Mg5STe4 in No. 119 was studied in DFT-r2SCAN, where its mean electron mass equals 0.27 electron masses.
Cl6Mn2Pb in No. 162 was studied in HSE12s (remark: doubtful), where its mean electron mass equals 0.79 electron masses.
Within r2SCAN+D3(BJ), Zr2I2BrCl in P1 (remark: doubtful) is found to have a mean electron mass of 0.90 electron masses.
Within rVV10, a sheet of ZrGeSeTe3 in Cmc21 (1 layer) is found to have a mean electron mass of 0.46 electron masses.
Within DFT-HSE06, Ba3SeSrTe3 in No. 38 (remark: doubtful) is found to have a mean electron mass of 0.37 electron masses.
WMoSSe3 in Pm was studied in rev-vdW-DF2 (remark: doubtful), where its mean electron mass equals 0.66 electron masses.
Within DFT (LDA), a 2D slab of Cl3Co in No. 12 (3 layers) is found to have a mean electron mass of 3.95 electron masses.
Ga2In2SSe3 in No. 6 was studied in rev-vdW-DF2, where its mean electron mass equals 0.10 electron masses.
InGaSTe in R3m was studied in HSE06+D3, where its mean electron mass equals 0.16 electron masses.
Within r2SCAN+rVV10, a sheet of In2SiS3 in P-1 (2 layers) is found to have a mean electron mass of 0.94 electron masses.
Within DFT-r2SCAN, Cd2Cu4HfS8Sn in No. 38 is found to have a mean electron mass of 0.19 electron masses.
Ge3S2Se2Sn in No. 160 was studied in DFT-r2SCAN (remark: doubtful: the gap is so narrow that the bands may be inverted), where its mean electron mass equals 0.12 electron masses.
Within DFT-PBEsol, As2Mg in No. 33 is found to have a mean electron mass of 0.47 electron masses.
Within DFT-r2SCAN, MgN4W2Zn in No. 44 is found to have a mean electron mass of 0.63 electron masses.
Within DFT (LDA), a 2D slab of C2FKO6Pb2 in No. 194 (2 layers) is found to have a mean electron mass of 0.84 electron masses.
Cd3HgSSe3 in No. 38 was studied in LAK, where its mean electron mass equals 0.09 electron masses.